First-principles data

Task: estimate the r2SCAN with spin–orbit coupling result for CdSrSbH (#156).
Answer: valence-band spin-orbit splitting ΔSO 0.51 eV, spin splitting of the valence band 0.00 meV and CB spin splitting 19 meV